| Compound | Symmetry | System | Functional | Remark | Formation energy per atom [eV atom⁻¹] | measured |
|---|---|---|---|---|---|---|
| TaGeBi | P4/nmm | - | r2SCAN meta-GGA | - | 0.05 | - |
| Cd2SiGeP3Bi | P1 | - | PET-MAD-S 1.6+D3(BJ) (machine-learned potential) | - | -0.06 | - |
| D0a TiCu3 | - | - | WC | doubtful: it includes the strain energy of another functional's geometry | -0.10 | - |
| RuTi3Al4 | P4/mmm, No. 123 | - | HSE06 hybrid DFT | - | -0.49 | - |
| IrAgCoCu | P3m1 | - | SevenNet-l3i5 (machine-learned potential) | - | 0.18 | - |
| TaNiTe5 | Cmcm | - | r²SCAN+rVV10 | - | -0.32 | - |
| TiTaRu3Al3 | Pmm2, No. 25 | - | PET-MAD-S 1.6 (machine-learned potential) | - | -0.48 | - |
| AgBiSiSe4 | P1, No. 1 | - | r2SCAN meta-GGA | - | -0.34 | - |
| CdMnSe2 | R3m, No. 160 | - | DFT-LDA | not the ground state | -0.37 | - |
| In4Ga2P3As3 | P-4m2, No. 115 | - | SG4 | - | -0.18 | - |
| CoPtCuAl5 | P4mm, No. 99 | - | DFT-LDA | doubtful: it includes the strain energy of another functional's geometry | -0.45 | - |
| PtAuF4 | C2/m, No. 12 | - | rMS-RPBEl | - | -0.61 | - |
| Sc4GaSeS2 | P2/m | - | GGA-PBEsol | - | -1.57 | - |
| MnP-type PdSi | Pnma | - | RPA@r²SCAN | - | -0.49 | formation enthalpy -57.8 kJ/mol |
| Mn4HgGaC2 | P-6m2 | spins ferromagnetic | AM05 | doubtful: it includes the strain energy of another functional's geometry | -0.10 | - |
| Ba3Bi2O7 | I4/mmm, No. 139 | - | HSE06 hybrid DFT | doubtful: it includes the strain energy of another functional's geometry | -1.95 | - |
| B2 MgLa | - | - | r²SCAN+SOC | doubtful: it includes the strain energy of another functional's geometry | -0.13 | formation enthalpy -4.3 kcal/mol (298 K) |
| Nb4ZrB6 | Cmmm, No. 65 | - | GGA-PBEsol | - | -0.91 | - |
| Li3CdIr4Rh4Al4 | P-43m, No. 215 | - | GGA-PBEsol | - | -0.50 | - |
| ZrWSnS6 | P3m1, No. 156 | - | HSE06 hybrid DFT | doubtful: it includes the strain energy of another functional's geometry | -0.78 | - |
| CoIrGeSi3 | R3m | - | rVV10 | doubtful: it includes the strain energy of another functional's geometry | -0.24 | - |
| Hf3Co2Ir2Si5 | Pmm2, No. 25 | - | BEEF-vdW | - | -0.60 | - |
| CrPt7 | Fm-3m, No. 225 | - | vdW-DF2 | doubtful: it includes the strain energy of another functional's geometry | 0.03 | - |
| LiTlO | P63mc, No. 186 | - | r2SCAN meta-GGA | doubtful: it includes the strain energy of another functional's geometry | -1.21 | - |
| Al2GaP2As | I4mm, No. 107 | - | MACE-MPA-0 (machine-learned potential) | - | -0.21 | - |
| LiPd2Zn | Fm-3m, No. 225 | - | r2SCAN meta-GGA | - | -0.59 | - |
| ZrNbMnFe | F-43m, No. 216 | - | HSE06 hybrid DFT | - | 0.43 | - |
| NaRuO3 | R-3c, No. 167 | - | r2SCAN meta-GGA | not the ground state | -1.38 | - |
| HgIn4As4Te | R3m, No. 160 | - | HSE06 hybrid DFT | doubtful: it includes the strain energy of another functional's geometry | -0.33 | - |
| MgZrCd | P4/nmm, No. 129 | - | GGA-PBEsol | - | -0.12 | - |
| Lu2ZnSi2 | Immm, No. 71 | - | AM05 | doubtful: it includes the strain energy of another functional's geometry | -0.68 | - |
| FeNi3S4 | P-43m, No. 215 | - | GGA-PBEsol | - | -0.50 | - |